Computed values

crystal; space group; theory; remark; highest-frequency Γ mode without LO–TO splitting [1/cm]
VPd₇; No. 139; PBEsol; without LO-TO splitting; 230
BaGeP₂; No. 122; PET-OMAD-S (machine-learned potential); without LO-TO splitting; 366
CdSn4Se5; I4/mmm; PBEsol; without LO-TO splitting; 158
Ti₂Cr₂CN₃; No. 166; PBEsol; without LO-TO splitting; 654
Sr₃Pd₂As₃; No. 63; PET-MAD-S 1.6 (machine-learned potential); without LO-TO splitting; 223
Ag5Cu4; Fmmm; MEAM (force field); without LO-TO splitting; 222
Mg4Ag3; I4/mmm; PBEsol; without LO-TO splitting; 260
Mg2PdAu8; C2/m; PBEsol; without LO-TO splitting; 246
MnTi₂S₄; No. 12; PBEsol; without LO-TO splitting; 387
Ta2AlC; R3m; PBEsol; without LO-TO splitting; 679
CaMgSbI; R-3m; MACE-MPA-0+D3(BJ) (machine-learned potential); without LO-TO splitting; 254
HfRhPdSn; No. 216; PET-OMAD-S (machine-learned potential); without LO-TO splitting; 156